Simulation summary

| compound | system | functional | remark | result |
|---|---|---|---|---|
| 4H-SiC(000-1) with single-bilayer steps and hydrogen passivation everywhere but the reaction site | reaction C2H4(g) → C2H4* (addition to dangling bonds; one C atom bonds to each site) at an atom of a step's edge and a top atom bonded to it (bare Si and bare C), 2.62 nm² cell | rev-vdW-DF2//r2SCAN+rVV10 | not checked against measurements | adsorption energy before reaction (negative if bound) -0.32 eV; reaction energy (from the separated reactants to the product) -2.29 eV |
| amorphous Ta2O5 with an areal OH density of 4.7 groups/nm² | reaction O-H* + Zr(NMe2)4 → O-Zr(NMe2)3* + HNMe2 (first ligand exchange), 1.27 nm² cell | RPBE//r2SCAN+rVV10 | not checked against measurements; one patch of a glass that a learned potential made | adsorption energy before reaction (negative if bound) 0.33 eV; reaction energy (from the separated reactants to the adsorbed products, before desorption) -0.08 eV |
| α-AlF3(01-12) at its sixfold site | ligand transfer F* + TiCl4 → Cl* + TiFCl3, which hands Cl to a top Al atom (originally bonded to 6 F), 1.92 nm² cell | r2SCAN+rVV10 | not checked against measurements | adsorption energy before reaction (negative if bound) -1.62 eV; reaction energy (from the separated reactants to the separated products) 0.14 eV; reaction energy (from the separated reactants to the adsorbed products, before desorption) -1.02 eV; desorption energy of the gaseous product 1.16 eV |
| amorphous SiO2 with 2.1 OSiMe3 and 2.1 OH per nm² | etch step (*O)3Si(OH) + H2O(g) → (*O)2Si(OH)2 + *OH (H2O breaking the Si-O back bond), at the Si that starts bonded to O at 1.60, O at 1.61, O at 1.62 and O at 1.65 Å, whose 1.65 Å bond breaks, 1.45 nm² cell | RPBE//r2SCAN+rVV10 | not checked against measurements; one patch of a glass that a learned potential made; one site of one small amorphous model | adsorption energy before reaction (negative if bound) 0.01 eV; reaction energy (from the separated reactants to the product) 0.16 eV; reaction energy (from the separated reactants to the product, at the best site found) 0.12 eV |
| clean Si(001)-2×1 | reaction NH3(g) → NH2* + H* (dissociative adsorption) at neighbouring atoms of two dimers in one row (bare Ge and bare Ge), 2.36 nm² cell | RPBE//r2SCAN+rVV10 | not checked against measurements; the adsorbed state is at another site | adsorption energy before reaction (negative if bound) -1.09 eV |
| fluorinated monoclinic HfO2(-111), with 18.3 F per nm² | ligand transfer F* + SiHCl(CH3)2 → Cl* + SiHF(CH3)2, which hands Cl to a top Hf atom (originally bonded to 5 F and 3 O), 1.31 nm² cell | rev-vdW-DF2//r2SCAN+rVV10 | not checked against measurements; the starting site has a lower form; the surface is metastable, as it has a lower form | adsorption energy before reaction (negative if bound) -0.52 eV; reaction energy (from the separated reactants to the adsorbed products, before desorption) 0.68 eV |
| amorphous InGaZnO4 with an areal OH density of 6.9 groups/nm² | reaction O-W(NtBu)2(NMe2)* + H2O → O-W(NtBu)2(OH)* + HNMe2 (co-reactant's ligand exchange; following O-H* + W(NtBu)2(NMe2)2 → O-W(NtBu)2(NMe2)* + HNMe2; the grafted W is bonded to one O and one OH of the surface), 1.16 nm² cell | HSE06-D3(BJ)//r2SCAN+rVV10 | not checked against measurements; one patch of a glass that a learned potential made | adsorption energy before reaction (negative if bound) -0.92 eV; reaction energy (from the separated reactants to the separated products) -0.41 eV; reaction energy (from the separated reactants to the separated products, at the best site found) -0.54 eV; reaction energy (from the separated reactants to the adsorbed products, before desorption) -0.27 eV; desorption energy of the gaseous product -0.14 eV |
| Si(100)-(2×1), with one H on each dimer atom | etch step H2O2(g) → H2O (near the surface, with no covalent bond to it) + O (on its neighbour Si), with the surface's Si-Si parted (the first reaction of H2O2 near the C-Si dimer bond of (*Si)2(*SiH)CH; C in place of the reacting Si atom), 1.18 nm² cell | HSE06-D3(BJ)//r2SCAN+rVV10 with a ωB97M-V cluster correction | not checked against measurements | adsorption energy before reaction (negative if bound) -0.37 eV; reaction energy (from the separated reactants to the product) -2.02 eV |
| bare MgO(100) slab | etch step *Mg + *OH + HBr(g) → *Mg-Br + H2O(g) (HBr turning OH into H2O; once the site has reacted with 1 HBr), 1.41 nm² cell | rev-vdW-DF2//r2SCAN+rVV10 | not checked against measurements | adsorption energy before reaction (negative if bound) -0.64 eV; reaction energy (from the separated reactants to the separated products) 0.56 eV; reaction energy (from the separated reactants to the adsorbed products, before desorption) 0.33 eV; desorption energy of the gaseous product 0.23 eV |
| monoclinic ZrO2(001) with a bridging hydroxyl coverage of 7.5 OH/nm² | reaction O-Hf(NEtMe)3* + H2O → O-Hf(NEtMe)2(OH)* + HNEtMe (co-reactant's ligand exchange; following O-H* + Hf(NEtMe)4 → O-Hf(NEtMe)3* + HNEtMe; the grafted Hf is bonded to two O and one OH of the surface), 1.07 nm² cell | HSE06-D3(BJ)//r2SCAN+rVV10 | not checked against measurements | adsorption energy before reaction (negative if bound) -0.85 eV; reaction energy (from the separated reactants to the separated products) -0.62 eV; reaction energy (from the separated reactants to the separated products, at the best site found) -1.14 eV; reaction energy (from the separated reactants to the adsorbed products, before desorption) -1.19 eV; desorption energy of the gaseous product 0.57 eV |
| unmodified anatase TiO2(001) | etch step CH3F(g) → CH3 (on 1 O) + F (on 1 Ti) (CH3F breaking its C-F bond), 1.28 nm² cell | r2SCAN+rVV10 | not checked against measurements | adsorption energy before reaction (negative if bound) -0.71 eV; reaction energy (from the separated reactants to the product) -2.58 eV |
| HfF4(100) | ligand transfer F* + TiCl4 → Cl* + TiFCl3, which hands Cl to a top Hf atom (originally bonded to 6 F), 1.52 nm² cell | HSE06-D3(BJ)//r2SCAN+rVV10 | not checked against measurements | adsorption energy before reaction (negative if bound) -0.97 eV; reaction energy (from the separated reactants to the separated products) 0.01 eV; reaction energy (from the separated reactants to the adsorbed products, before desorption) -0.62 eV; desorption energy of the gaseous product 0.63 eV |
| bare Si0.75Ge0.25(001)-2×1 surface, epitaxially strained to silicon (−1.0%) | reaction AsH3(g) → AsH2* + H* (dissociative adsorption) at the two atoms of one dimer (bare Ge and bare Ge), 2.36 nm² cell | HSE06-D3(BJ)//r2SCAN+rVV10 | not checked against measurements; one random arrangement of the alloy; the adsorbed state is at another site | adsorption energy before reaction (negative if bound) -1.17 eV |
| β-Si3N4(0001) slab capped with 6.0 OH/nm² and 6.0 NH/nm² | etch step (*N)2(*NH)Si(OH) + HF(g) → (*N)2SiF(OH)···*NH2 (HF adding across the Si-N back bond (to *NH), with a neighbouring group of the surface as the proton's relay), 1.50 nm² cell | HSE06-D3(BJ)//r2SCAN+rVV10 with a ωB97M-V cluster correction | not checked against measurements; the surface is metastable, as it has a lower form | adsorption energy before reaction (negative if bound) -0.43 eV; reaction energy (from the separated reactants to the product) 0.44 eV |
| H-covered Ge(111) | reaction BCl3(g) + H* → BCl2* + HCl(g) (exchange with a surface group; the two bonds swap partners) at a surface Ge atom, 1.25 nm² cell | r2SCAN+rVV10 | not checked against measurements | adsorption energy before reaction (negative if bound) -0.21 eV; reaction energy (from the separated reactants to the separated products) 0.55 eV; reaction energy (from the separated reactants to the adsorbed products, before desorption) 0.38 eV; desorption energy of the gaseous product 0.16 eV |
| bare α-MoO3(010) | ligand transfer O* + BBr3 → O-BBr2* + Br*, which hands Br to a top Mo atom (originally bonded to 6 O), 1.29 nm² cell | RPBE//r2SCAN+rVV10 | not checked against measurements; its electronic state is in doubt; the slab may be too thin | adsorption energy before reaction (negative if bound) 0.75 eV |
| diamond (111) face with all other surface sites capped by H atoms | reaction C2H2(g) → C2H2* (addition to dangling bonds; one C atom bonds to each site) at two neighbouring top atoms (bare C and bare C), 0.88 nm² cell | HSE06-D3(BJ)//r2SCAN+rVV10 | not checked against measurements; a structure isn't fully relaxed; its electronic state is in doubt | adsorption energy before reaction (negative if bound) -0.19 eV; reaction energy (from the separated reactants to the product) -4.65 eV |
| adsorbate-free InP(110) | reaction Hf(NMe2)4 → Hf(NMe2)3* + NMe2* (dissociative adsorption), 1.47 nm² cell | rev-vdW-DF2//r2SCAN+rVV10 | not checked against measurements | adsorption energy before reaction (negative if bound) -1.65 eV; reaction energy (from the separated reactants to the product) -0.73 eV; reaction energy (from the separated reactants to the product, at the best site found) -1.13 eV |
| Si(001)-2x1:Cl containing one P atom in the subsurface position right below the reaction site | reaction SiCl2(g) + Cl* → SiCl3* (insertion in a surface bond) at a surface Si atom, 2.36 nm² cell | RPBE//r2SCAN+rVV10 | not checked against measurements | adsorption energy before reaction (negative if bound) 0.87 eV; reaction energy (from the separated reactants to the product) -0.25 eV |
| bare WC(0001), ending in W | etch step NF3(g) → F (on 3 W) + NF2 (on 1 W) (NF3 breaking its N-F bond), 0.88 nm² cell | RPBE//r2SCAN+rVV10 | not checked against measurements | adsorption energy before reaction (negative if bound) 0.15 eV; reaction energy (from the separated reactants to the product) -3.00 eV |
| adsorbate-free hexagonal La2O3(0001) surface | etch step HBr(g) → Br (on 2 La) + H (on 1 O) (HBr splitting its H-Br bond, starting over La and O), 1.20 nm² cell | rev-vdW-DF2//r2SCAN+rVV10 | not checked against measurements | adsorption energy before reaction (negative if bound) -0.27 eV; reaction energy (from the separated reactants to the product) -1.82 eV |
| otherwise H-covered GaN(0001) | reaction H2(g) + CH3* → H* + CH4(g) (exchange with a surface group; the molecule's H atom bonds to the surface group's C atom, and the rest of the molecule stays on the surface) at a surface Ga atom, H on three top atoms in four, a neighbouring Ga bears H, 1.05 nm² cell | r2SCAN+rVV10 | not checked against measurements | adsorption energy before reaction (negative if bound) -0.24 eV; reaction energy (from the separated reactants to the separated products) -0.16 eV; reaction energy (from the separated reactants to the adsorbed products, before desorption) -0.51 eV; desorption energy of the gaseous product 0.35 eV |
| bare (0001)-oriented α-Al2O3 substrate | reaction SiMe3Cl → SiMe3* + Cl* (dissociative adsorption), 1.37 nm² cell | HSE06-D3(BJ)//r2SCAN+rVV10 | not checked against measurements | adsorption energy before reaction (negative if bound) -1.31 eV; reaction energy (from the separated reactants to the product) -2.03 eV; reaction energy (from the separated reactants to the product, at the best site found) -2.34 eV |